DFT results

compound, case, functional, remark, result
"Ge(111) capped by a monolayer of Br, one on each topmost Ge", "etch step (*Ge)3GeBr + NH3(g) → (*Ge)3Ge(NH2) + HBr(g) (NH3 replacing Br), 1.25 nm² cell", transition-state theory on HSE06-D3(BJ)//r2SCAN+rVV10 with a ωB97M-V cluster correction, r2SCAN+rVV10 missed its lab check on barriers; a higher saddle may lie on the way; other bonds change too, "log10 r (r in s⁻¹ per free site) from the gas phase at 1 Torr, 25 °C -15.9; log10 r (r in s⁻¹ per free site) from the gas phase at 1 Torr, 250 °C -8.5; log10 r (r in s⁻¹ per free site) from the gas phase at 1 Torr, 600 °C -4.5; log10 k (k in s⁻¹) at 25 °C, starting from the adsorbed state -9.1"
α-cristobalite SiO₂(101) with 4.9 single Si-OH groups per nm², "reaction O-SiH2(NHtBu)* + O3 → O-SiH(NHtBu)(OOOH)* (oxidant's insertion; following O-H* + SiH2(NHtBu)2 → O-SiH2(NHtBu)* + tBuNH2; the grafted Si is bonded to one O of the surface), 1.63 nm² cell", transition-state theory on RPBE//r2SCAN+rVV10, not checked against measurements; one determinant describes ozone poorly, "log10 r (r in s⁻¹ per free site), from the gas phase at 1 Torr and 100 °C -0.1; log10 r (r in s⁻¹ per free site), from the gas phase at 1 Torr and 200 °C 0.3; log10 r (r in s⁻¹ per free site), from the gas phase at 1 Torr and 300 °C 0.6; log10 r (r in s⁻¹ per free site), from the gas phase at 1 Torr and 400 °C 0.8"
F-covered Si(111), "reaction H(g) + F* → HF(g) (abstraction by a radical) at a surface Si atom, 1.15 nm² cell", transition-state theory on HSE06-D3(BJ)//r2SCAN+rVV10, r2SCAN+rVV10 missed its lab check on barriers, "log10 r (r in s⁻¹ per free site), from the gas phase at 1 Torr and 400 °C -0.2; log10 r (r in s⁻¹ per free site), from the gas phase at 1 Torr and 600 °C 1.6; log10 r (r in s⁻¹ per free site), from the gas phase at 1 Torr and 800 °C 2.7; log10 r (r in s⁻¹ per free site), from the gas phase at 1 Torr and 1000 °C 3.4"
clean GaSb(110), "reaction H2O(g) → OH* + H* (dissociative adsorption; OH goes to the Ga atom and H to the Sb atom) at two bonded surface atoms (bare Ga and bare Sb), 1.58 nm² cell", transition-state theory on ωB97M-V//r2SCAN+rVV10, r2SCAN+rVV10 missed its lab check on barriers, "log10 r (r in s⁻¹ per free site), from the gas phase at 1 Torr and 400 °C -3.5; log10 r (r in s⁻¹ per free site), from the gas phase at 1 Torr and 550 °C -2.3; log10 r (r in s⁻¹ per free site), from the gas phase at 1 Torr and 700 °C -1.4; log10 k (s⁻¹) for barrier crossing from the adsorbed state, 400 °C 1.3; log10 k (s⁻¹) for barrier crossing from the adsorbed state, 550 °C 3.4; log10 k (s⁻¹) for barrier crossing from the adsorbed state, 700 °C 4.9"